Calculated properties

Formula	Symmetry	Case	Method	Remark	Result
FrRb$_2$Ag$_3$Sb$_2$	R-3m	$\mathrm{Sb_{Ag}}$[0] center, cell size N$_{atoms}$ = 32	r²SCAN	doubtful: the moment doesn't fit the electron count, so bands are partly filled on this k-mesh	total spin moment m$_s$ of the cell 1 μ_B; maximum spin magnetic moment on a single atom 0.325 μ_B
SrRuFeO$_6$(11-20) surface	P312	film thickness 5.0 Å	GGA-PBEsol	-	net spin moment 0.4 μB per atom
V2Ir3Al	P4/mmm	Ga substituting for Al, 1 in 4	MS-PBEl	-	N(E) within ~0.4 eV of E$_F$ 0.745 states/eV per atom
Ti$_6$C$_2$N	P4$_2$/mnm	-	PET-OMAD-S (machine-learned potential)	-	heat of formation -1.0 eV per atom
Ta$_2$CrRu	Fm-3m	$\mathrm{V_{Ru}}$[0] center, 32-atom cell, μ$_i$ = μ$_i$(pure element)	PET-OMat-S (machine-learned potential)	-	defect formation enthalpy ΔH$_f$ 2.9 eV
MgBeSn$_2$As$_4$(100) surface	I-4	film thickness 11.6 Å	HISS	-	VBM depth below vacuum 5.1 eV
Fe$_4$CoGa(110) surface	P4/mmm	film thickness 8.1 Å	r²SCAN	-	workfunction 4.8 eV
SrAu2Al2	-	(100) film, about 9 Å thick (on the ordered crystal's own axes), with In for the outermost Al	HSE	-	N(E) within ~0.2 eV of E$_F$ 0.494 states/eV per atom
Hg6SSe2Te3	P1	Sb substituting for Te (site 1 of 3), 1 in 9	MS-B86bl	doubtful: it includes the strain energy of another functional's geometry	ΔE$_{sub}$ 0.8 eV
HgTe	P3221	P substituting for Hg, 1 in 12	HSE	-	calculated energy separation between the highest filled and lowest empty states 0.000 eV
ScIn$_2$N$_3$	P-3m1	$\mathrm{Ti_{Sc}}$ center, site fraction 1/4	r²SCAN	-	unit-cell parameter a 3.258 angstrom; c-axis length 7.901 angstrom; average nearest-neighbor distance at the 6-coordinate dopant site 2.227 angstrom; ΔV/V (per-atom volumes) -0.751 %
K$_2$S$_3$(100) surface	Cmc2$_1$	film thickness 3.6 Å	GGA-PBEsol	-	specific surface energy 0.3 J/m^2